Calculated properties

Calculations on TaMoS₃Se (space group No. 8) with HSE06+D3(BJ) yield a density of states within about 0.4 eV of the Fermi energy of 0.349 states/eV per atom.
Calculations on Pd-site Ag (site 2 of 3) in SrPd₁₂ (space group No. 71) (1-in-24 replacement) with GGA-PBEsol (remark: doubtful: it relaxed to a cell whose proportions differ from the given one's by over 8%) yield a density of states within about 0.4 eV of the Fermi energy of 1.261 states/eV per atom.
Calculations on Nb12Ga6B5C (space group P-31m) with GGA-PBEsol yield a density of states within about 0.4 eV of the Fermi energy of 0.316 states/eV per atom.
With HSE, we obtain for a neutral H interstitial in Ba2CuZnO4 (space group P4/mmm) (32-atom cell) a density of states within about 0.4 eV of the Fermi energy of 0.090 states/eV per atom.
Calculations on a neutral Al antisite on the Zn site (site 2 of 4) in Mg₃Zn₈Al (space group No. 8) (36 atoms per supercell) with r²SCAN yield a density of states within about 0.4 eV of the Fermi energy of 0.272 states/eV per atom.
With GGA-PBEsol, we obtain for Mn₂Fe₃PtNi₂ (space group No. 6) (remark: doubtful) a density of states within about 0.4 eV of the Fermi energy of 1.135 states/eV per atom and a spin polarisation of the electronic states near the Fermi level of -13.65 %.
Calculations on a neutral missing Co atom in RhCo₂ (space group No. 227) (24 atoms per supercell) with GGA-PBEsol yield a density of states within about 0.4 eV of the Fermi energy of 1.146 states/eV per atom, a spin polarisation of the electronic states near the Fermi level of -58.44 %, a total spin magnetic moment of the cell of 35.27 μ_B and a largest local spin magnetic moment μ_spin of 1.940 μ_B.
Calculations on Sc4Ga2CN (space group P-3m1) with r²SCAN yield a density of states within about 0.4 eV of the Fermi energy of 0.415 states/eV per atom.
Calculations on a neutral Ta vacancy in Ta2Sn3Se10 (space group P-1) (30-atom cell) with GAM yield a density of states within about 0.4 eV of the Fermi energy of 0.300 states/eV per atom.
With r²SCAN, we obtain for Zn substituting for Sn in SnCo3Ge2 (space group P6/mmm) (1 in 6) a density of states within about 0.4 eV of the Fermi energy of 0.617 states/eV per atom.
Calculations on RhPt (space group No. 141) with HSE12s yield a density of states within about 0.4 eV of the Fermi energy of 1.177 states/eV per atom.
With r2SCAN+SOC, we obtain for L12 Pt3Ag (space group Pm-3m) a density of states within about 0.4 eV of the Fermi energy of 0.853 states/eV per atom.
With r²SCAN, we obtain for Cr₂InTe₄ (space group No. 141) a density of states within about 0.4 eV of the Fermi energy of 0.328 states/eV per atom, a spin polarisation of the electronic states near the Fermi level of 72.74 % and a largest local spin magnetic moment μ_spin of 3.582 μ_B.
Calculations on In-site Zn in MgSc₂In (space group No. 63) (1-in-12 replacement) with LDA yield a density of states within about 0.4 eV of the Fermi energy of 0.842 states/eV per atom.
Calculations on Cu-site Ag in BaYCuNiO₅ (space group No. 99) (1-in-4 replacement) with GGA-PBEsol yield a density of states within about 0.4 eV of the Fermi energy of 0.376 states/eV per atom, a spin polarisation of the electronic states near the Fermi level of 9.11 %, a total spin magnetic moment of the cell of 2.777 μ_B and a largest local spin magnetic moment μ_spin of 0.571 μ_B.
Calculations on CoPdSb₂ (space group No. 164) with optB86b-vdW yield a density of states within about 0.4 eV of the Fermi energy of 0.630 states/eV per atom.
Calculations on a neutral N interstitial in ZrFe12 (space group Immm) (26-atom cell) with vdW-DF-C09 yield a density of states within about 0.4 eV of the Fermi energy of 1.030 states/eV per atom, a spin polarisation of the electronic states near the Fermi level of -6.13 %, a total spin magnetic moment of the cell of 52.39 μ_B and a largest local spin magnetic moment μ_spin of 2.513 μ_B.
With GGA-PBEsol, we obtain for Au substituting for Ru (site 4 of 4) in Ba2Ru7O18 (space group P-1) (1 in 7) a density of states within about 0.4 eV of the Fermi energy of 0.584 states/eV per atom, a total spin magnetic moment of the cell of 0.000 μ_B, a largest local spin magnetic moment μ_spin of 0.000 μ_B and a spin polarisation of the electronic states near the Fermi level of -0.40 %.
Calculations on S-site N (site 4 of 4) in ZrMoS₄ (space group No. 164) (1-in-32 replacement) with HSE yield a density of states within about 0.4 eV of the Fermi energy of 0.126 states/eV per atom.
Calculations on W-site Mo in TaWS₂Se₂ (space group No. 156) (1-in-4 replacement) with TPSS yield a density of states within about 0.4 eV of the Fermi energy of 0.359 states/eV per atom.
Calculations on W-site Ta (site 1 of 2) in W₂Ru₃Ir₃ (space group No. 187) (1-in-6 replacement) with r²SCAN yield a density of states within about 0.4 eV of the Fermi energy of 0.587 states/eV per atom.
Calculations on La₉InAl₂ (space group No. 123) with rSCAN yield a density of states within about 0.4 eV of the Fermi energy of 1.169 states/eV per atom.
With LDA, we obtain for Te-site I (site 3 of 4) in NbMo₂Se₂Te₄ (space group No. 156) (1-in-16 replacement) (remark: doubtful: the cells may differ in a second way, such as a distortion that only some of them made, so their differences needn't come from the stated change) a density of states within about 0.4 eV of the Fermi energy of 0.415 states/eV per atom.
With MVS, we obtain for Al-site Ga in CaCu₂Al₂ (space group No. 139) (1-in-10 replacement) a density of states within about 0.4 eV of the Fermi energy of 0.432 states/eV per atom.